Cs2S2O8 [P2_1/c], hole transport by HSE06 + spin-orbit coupling (remark: The holes are so heavy that they may hop rather than move in bands, which the calculation assumes) → Seebeck coefficient at 600 K and a carrier concentration of 1e+18 cm⁻³ 858 μV K⁻¹, Seebeck coefficient at 600 K and a carrier concentration of 1e+19 cm⁻³ 660 μV K⁻¹, Seebeck coefficient at 600 K and a carrier concentration of 1e+20 cm⁻³ 461 μV K⁻¹, Seebeck coefficient at 600 K and a carrier concentration of 1e+21 cm⁻³ 260 μV K⁻¹
Co4Ni15Al [P4/mmm] by r²SCAN → electric field gradient V_zz at Al -0.11 ×10²¹ V/m², η_Q(Al) 0.00, Al quadrupolar coupling magnitude 0.397 MHz, highest NQR transition frequency for Al 0.119 MHz
Sc5Pt4Au [P4/mmm] by r²SCAN → electric field gradient V_zz at Au 5.12 ×10²¹ V/m², η_Q(Au) 0.00, Au quadrupolar coupling magnitude 67.7 MHz, highest NQR transition frequency for Au 33.8 MHz
monoclinic ZrO2, complex formed by chlorine on the oxygen site and strontium on the zirconium site by HSE06 → (3+/4+) defect level above the top of the valence band 0.33 eV, (3+/4+) defect level below the bottom of the conduction band 4.96 eV, (2-/-) defect level above the top of the valence band 5.07 eV, (2-/-) defect level below the bottom of the conduction band 0.22 eV
TiCoGe [P-62m] by r2SCAN + spin-orbit coupling → magnetocrystalline anisotropy constant -0.060 MJ/m³, MCA energy -0.023 meV per magnetic atom
Pd4PtZn5 [P4/mmm] by r²SCAN → electric field gradient V_zz at Pt 14.5 ×10²¹ V/m², η_Q(Pt) 0.00
Ga7Se10 [R32] by r2SCAN + spin-orbit coupling (remark: The holes are so heavy that they may hop rather than move in bands, which the calculation assumes) → intrinsic σ/τ along the a axis at 900 K 2.2e-05 ×10¹⁸ per Ω m s, c-axis electrical conductivity per relaxation time σ/τ of the undoped material at 900 K 3.9e-05 ×10¹⁸ per Ω m s
YHfCo2Zn [Imm2] by r²SCAN → maximum magnon propagation speed 26 km s⁻¹
La2FeAl [Cm] by r²SCAN → θ_CW 276 K
I4/mmm Bi2O2Se(103) on an Immm RbO(001) substrate by r2SCAN+rVV10 → dipole potential step across the interface 2.70 eV
CsTeF5 [Pnma], electrons by r2SCAN + spin-orbit coupling → Seebeck coefficient at 300 K and a carrier concentration of 1e+21 cm⁻³ -35 μV K⁻¹
K3NpSn2Te6 [C2/m] by r2SCAN+rVV10 → hull distance 43 meV per atom